Mo at the Rh(111)‖3C-SiC(111) coincidence interface, SiC being Si-terminated, most stable solute position, Γ = 1/0.75 atoms/nm², 4:3 interface supercell, twisted by 30°, SiC lattice strained 0.7% and 0.7% / r2SCAN meta-GGA (remark: an idealized interface, with no sites tried inside the SiC) / smallest Mo-Rh spacing around the Mo solute: 2.63 Å / atoms-in-molecules (AIM) charge of the Mo solute atom: 1.08 e / Hirshfeld magnetic moment of the Mo solute: 0.00 μ_B / Mo solute Voronoi volume: 13.5 Å3